Computed values

We ran DFT-PBE on a (010)-oriented surface of GeNb2S (Imm2, No. 44) (3.5 Å thick film) (remark: doubtful: it includes the strain energy of another functional's geometry) and found that its γ_surf is 1.79 J/m².
We ran r2SCAN+D3(BJ)-ATM on the (010) surface of In5P2AsSb2 (Cm) (4.4 Å film) (remark: doubtful: it includes the strain energy of another functional's geometry) and found that its γ_surf is 0.53 J/m².
We ran DFT (LDA) on a (010)-oriented surface of C54 Ge2Ti (Fddd, No. 70) (4.3 Å thick film) (remark: doubtful: it includes the strain energy of another functional's geometry) and found that its γ_surf is 1.72 J/m².
We ran PET-OMAD-S (machine-learned potential) on the (111) surface of cubic Ag2O (Pn-3m) (10.9 Å film) and found that its γ_surf is 0.56 J/m².
We ran DFT-PBE on the (110) surface of zinc-blende AlAs (F-43m) (6.1 Å film) and found that its γ_surf is 0.76 J/m².
When a (010)-oriented surface of C3HfNbTa (Imm2, No. 44) (9.0 Å thick film) is calculated with DFT-PBEsol, the γ_surf is 1.75 J/m².
We ran PBE+D3 on the (100) surface of CsLiBr2 (P4/nmm) (10.5 Å film) (remark: doubtful: it includes the strain energy of another functional's geometry) and found that its γ_surf is 0.28 J/m².
We ran DFT-r2SCAN on a (100)-oriented surface of B-phase O2V (17.2 Å thick film) (remark: doubtful: it includes the strain energy of another functional's geometry) and found that its γ_surf is 0.90 J/m².
When a (010)-oriented surface of Cd4S3Se (Cm, No. 8) (8.5 Å thick film) is calculated with DFT-PBE, the γ_surf is 0.28 J/m².
We ran DFT (LDA) on the (110) surface of Ni3Cd2Sn2 (C2/m) (7.7 Å film) (remark: doubtful: it includes the strain energy of another functional's geometry) and found that its γ_surf is 1.59 J/m².
We ran vdW-DF-cx on a (100)-oriented surface of SiTi (Cmmm, No. 65) (7.3 Å thick film) (remark: doubtful: it includes the strain energy of another functional's geometry) and found that its γ_surf is 1.98 J/m².
We ran DFT-PBE on a (010)-oriented surface of orthorhombic NiSiTi (3.7 Å thick film) and found that its γ_surf is 2.22 J/m².
We ran SevenNet-l3i5 (machine-learned potential) on a (110)-oriented surface of AuPt (P4/mmm, No. 123) (7.9 Å thick film) and found that its γ_surf is 1.27 J/m².
When a (001)-oriented surface of rock-salt CHf (7.0 Å thick film) is calculated with DFT (LDA) (remark: doubtful: it includes the strain energy of another functional's geometry), the γ_surf is 2.16 J/m². In the lab, CHf (phase not stated) shows a mean surface energy of 1.825 J/m² (1773 K, multiphase equilibrium).
When a (110)-oriented surface of 3C-AlN (7.7 Å thick film) is calculated with DFT-r2SCAN (remark: doubtful: it includes the strain energy of another functional's geometry), the γ_surf is 2.54 J/m².
When the (010) surface of GeSi4C (Imm2) (3.7 Å film) is calculated with DFT-r2SCAN (remark: doubtful: it includes the strain energy of another functional's geometry), the γ_surf is 1.17 J/m².
When a (110)-oriented surface of NbO (Pm-3m, No. 221) (13.8 Å thick film) is calculated with DFT-r2SCAN, the γ_surf is 2.40 J/m².
We ran DFT (LDA) on the (010) surface of orthorhombic MgSiN2 (Pna21) (6.5 Å film) (remark: doubtful: it includes the strain energy of another functional's geometry) and found that its γ_surf is 2.32 J/m².
When a (110)-oriented surface of InN2Sc (P4/mmm, No. 123) (11.4 Å thick film) is calculated with DFT-r2SCAN, the γ_surf is 1.11 J/m².
When the (001) surface of MoGeSi (Cmcm) (4.6 Å film) is calculated with MACE-MPA-0 (machine-learned potential), the γ_surf is 1.53 J/m².
When a (11-20)-oriented surface of AlAs3In2 (P3m1, No. 156) (6.3 Å thick film) is calculated with DFT-PBEsol, the γ_surf is 0.63 J/m².
We ran PET-OMat-S (machine-learned potential) on the (100) surface of CaFe2PAs (I4mm) (3.9 Å film) and found that its γ_surf is 1.25 J/m².
When the (110) surface of RuIr (P4/mmm) (3.8 Å film) is calculated with DFT-PBEsol, the γ_surf is 3.44 J/m².
When a (010)-oriented surface of CsRb (P2_1/m, No. 11) (8.4 Å thick film) is calculated with DFT-PBE, the γ_surf is 0.16 J/m².